Within r2SCAN, the Si–O complex (Si_In–O_P) in indium monophosphide (InP) (charge +2) (remark: such values missed their lab check, which had only other elements; one k-point can split like atoms by about 0.3 eV) is found to have an initial-state P 2p core-level binding-energy shift relative to the perfect crystal, averaged over 2 atoms 2.7 Å from the defect center of 0.67 eV, a P 2p binding energy shift relative to defect-free bulk in the initial-state approximation (single atom 2.8 Å from the defect centre) of 0.80 eV, an In 3d binding energy shift relative to defect-free bulk in the initial-state approximation (single atom 2.9 Å from the defect centre) of 1.08 eV, an initial-state In 3d core-level binding-energy shift relative to the perfect crystal, averaged over 2 atoms 3.9 Å from the defect center of 1.09 eV, an initial-state In 3d core-level binding-energy shift relative to the perfect crystal, averaged over 2 atoms 4.0 Å from the defect center of 0.40 eV and an initial-state P 2p core-level binding-energy shift relative to the perfect crystal, averaged over 2 atoms 4.2 Å from the defect center of 0.41 eV.